Calculated properties

compound	symmetry	theory	remark	directionally averaged hole effective mass (harmonic mean) [m₀]
monoclinic Hf<sub>2</sub>PtS<sub>3</sub>Se<sub>3</sub>	Cm, monoclinic	optB88-vdW	doubtful	0.434
monoclinic CdMg<sub>2</sub>S<sub>2</sub>Se	Cm, monoclinic	HSE	-	0.477
monoclinic Ge<sub>4</sub>Sn<sub>2</sub>SeTe<sub>5</sub>	Cm, monoclinic	LDA	doubtful: the cells may differ in a second way, such as a distortion that only some of them made, so their differences needn't come from the stated change	0.054
rhombohedral Li<sub>2</sub>YO<sub>6</sub>I	R-3, rhombohedral	SG4	doubtful	2.718